Computed values

compound; case; functional; net atomic charge of arsenic from intrinsic atomic orbitals [e]; mean intrinsic atomic orbital charge per malonate ligand [e]; average IAO charge per hydroxide ligand [e]; IAO partial charge of the most positively charged hydrogen atom [e]
[As(C3H3O4)2(OH)4]⁻(aq); "octahedral, singlet, ligand bound by 2 carboxyl O, protonated at carboxyl O ×2; ligand, in any protonation state: malonate"; ωB97M-V/SMD//B3LYP-D4 with no outer waters; 2.09; -0.59; -0.48; 0.436